Simulation summary

Au2HgSiS2Se2 [Fmm2] / PBEsol (remark: without LO-TO splitting) / ω_max(Γ) 452 cm^-1
TlLaF4 [#123] / AM05 / calculated smallest direct gap 4.444 eV
Mg2CoSn [#194] / r²SCAN / mean atomic volume 18 Å³/atom
BaCu2O2 [#141] / PBEsol / elastic constant C44 16.69 GPa / Hill-averaged Poisson ratio 0.370 / longitudinal wave speed c_L in a polycrystal 4.157 km s⁻¹ / transverse elastic wave velocity in the polycrystal 1.889 km s⁻¹ / Θ_D (elastic) 251.3 K
BaCuSn [Imm2] / HSE06 / density of states within about 0.2 eV of the Fermi energy 0.212 states/eV per atom
AgInSiSe4 [I-4] / r²SCAN / lowest zone-centre optic mode frequency (negative when imaginary) 45.38 cm^-1 / one-third of the trace of the high-frequency dielectric tensor 6.915 / static refractive index n(0) averaged over directions 2.630
Mo2Ru [I4/mmm], on the lattice of Ta2Ru / HSE06 / density of states within about 0.2 eV of the Fermi energy 0.902 states/eV per atom / average electron speed at the Fermi level 4.969 10⁵ m/s
AcKSe2 [#166] / r²SCAN / lowest zone-centre optic mode frequency (negative when imaginary) 85.19 cm^-1 / one-third of the trace of the high-frequency dielectric tensor 4.489 / static refractive index n(0) averaged over directions 2.119 / linear birefringence (e-ray index minus o-ray index) -0.238